Simulation summary

With rev-vdW-DF2, we obtain for Ti(NH$_2$)(HI)I adsorbed on TiN(100) exposing both N and Ti atoms (remark: some starts fell apart, so it may be short-lived) a shortest bond from adsorbate Ti to surface N of 1.93 Å, a shortest bond from adsorbate Ti to surface Ti of 2.78 Å, a shortest bond from adsorbate I to surface Ti of 3.04 Å, a shortest bond from adsorbate N to surface Ti of 2.22 Å, a longest Ti-I bond length within the adsorbate of 2.79 Å and a I-H bond length within the adsorbate of 1.77 Å. Calculations on the gas-phase ion-pair formation e⁻ + AlH(NEt2) → AlH⁻ + NEt2⁺ (rearranged) + e⁻ with B2GP-PLYP-D3(BJ)//ωB97X-D3(BJ) (remark: not checked against measurements) yield a thermochemical threshold energy at 0 K of 7.45 eV. Calculations on a freestanding (001)-oriented nonpolar Pbcn ZrO$_2$ thin film with a thickness of 6 cation layers (indexed on a 5.0 × 5.6 × 5.2 Å cell, bare) with one-shot HSE06 on r2SCAN+rVV10 orbitals and geometries (remark: not checked against measurements; the Pbcn crystal isn't quite a minimum; the film left that phase as it relaxed, and what it became depends on the search; the k-mesh can miss a band edge) yield an ionisation energy (mean of both faces) of 8.41 eV, an electron affinity (mean of both faces) of 3.29 eV and a computed band gap (counting any surface states) of 5.1 eV. Calculations on the gas-phase reaction IrF6 → IrF5 + F with a collision-limit estimate on ωB97M-V//PBE0-D3(BJ) (remark: not checked against measurements) yield a log10 of an upper bound on the high-pressure rate constant in s⁻¹ (200 °C) of -12.4, a log10 of an upper bound on the high-pressure rate constant in s⁻¹ (300 °C) of -7.0 and a log10 of an upper bound on the high-pressure rate constant in s⁻¹ (400 °C) of -3.2.